First-principles data

According to r²SCAN, cubic PtN2 (space group Pa-3) (+0.8% (001) biaxial strain) has a cell volume per atom of 9 Å^3/atom.
At the rev-vdW-DF2 level, hexagonal MoTaS4 (space group P-6m2) shows a cell volume per atom of 19 Å^3/atom.